Q: What does PBEsol ΔSCF on r²SCAN+rVV10 geometries give for a surface Cu atom (bonded to 9 Cu, and to O of the adsorbate; 0.1 Å above the adsorbate-free surface's top heavy atom) beside intact adsorbed H2O on pristine Cu(111) (1.14 nm⁻² coverage)?
A: The Cu 2p3/2 BE (vs. EF, one-point calibration to experiment) is 932.43 eV and the Cu 2p3/2 chemical shift referenced to the substrate's own Cu 2p3/2 line is -0.38 eV.